CdCl2-type NiCl<sub>2</sub>, -3% biaxial strain in the (0001) plane by PBE+D3(BJ) (remark: doubtful) => electron effective mass 1.54 m_0